## ZrO₂:Ce (Pca2₁, Ce on 6.25% of cation sites), +1% biaxial strain relative to the polar phase's (111) plane, lowest-energy orientation for this phase, one Zr₃₀Ce₂O₆₄ SQS cell
HSE06 on r2SCAN+rVV10 geometries results
remark: not checked against measurements
calculated band gap (counting any defect levels): 3.93 eV

## layered hexagonal ZnS doped with 25 cat% Ca, held flat, stress-free, Zn₃₆Ca₁₂S₄₈ SQS supercell, one configuration
PBEsol results
remark: the same calculation in HSE06 missed its lab check
calculated band gap (counting any defect levels): 1.63 eV

## polar Pca2₁ phase of HfO₂ with 12.5 cat.% Y and compensating vacancies on 3.12% of O sites, the Y filling adjacent cation planes perpendicular to b in turn, uniform P → −P switching, O through the cation planes via Pbcm, unstressed Hf₂₈Y₄O₆₂ cell
HSE06 on r2SCAN+rVV10 geometries results
calculated band gap (at the transition state): 5.02 eV

## HfSSe (S-Hf-Se from the bottom) on HfSe₂ bilayer with both layers on AbC sites, sites labeled bottom to top, uppercase for anions and lowercase for cations, strained to the same lattice parameter
rev-vdW-DF2 with spin-orbit coupling results
remark: not checked against measurements
calculated band gap: 0.16 eV